DFT results

We ran CHGNet 0.3.0 (machine-learned potential) on cubic Ba₄Bi₃ (I4̄3d) (under biaxial strain of +1.5% in the (111) plane, other dimensions fixed) and found that its strain energy E_s is 2.432 meV atom⁻¹ and its average in-plane stress (σ_xx + σ_yy)/2 (tensile > 0) is 0.547 GPa. We ran PBEsol on rutile hafnium oxide (P4₂/mnm) ([110] axis strained by +3%, remaining dimensions unchanged) and found that its strain energy E_s is 14.60 meV atom⁻¹ and its uniaxial tensile stress (negative in compression) is 12.03 GPa. We ran rigid-ion Morse (force field) on tetragonal BST50 (I4mm) (uniaxial strain ∥ [100]: -2%) (remark: doubtful) and found that its strain energy E_s is 3.940 meV atom⁻¹ and its uniaxial tensile stress (negative in compression) is -5.146 GPa. We ran MACE-MPA-0 (machine-learned potential) on orthorhombic MnCoF₄ (Cmm2) (uniaxial strain ∥ [010]: +1.6%) and found that its strain energy E_s is 1.324 meV atom⁻¹ and its uniaxial tensile stress (negative in compression) is 1.977 GPa.